DFT results

compound	symmetry	case	functional	result
rhombohedral zinc gallium aluminum oxide Zn$_2$Ga$_3$AlO$_8$	R-3m	(0001) biaxial strain, ε = +1.5%	hybrid DFT (HSE06)	calculated band gap 4.6 eV
Sc4As3Sb	Cmmm	-	PET-OMAD-S (machine-learned potential)	volume 21 Å³ per atom